Computed values

[optB88-vdW] α-ThSi2-type SrSi2 (100) surface, 8.8 Å film (remark: doubtful): mean density of states in a window of roughly ±0.2 eV centred on E_F = 0.460 states/eV per atom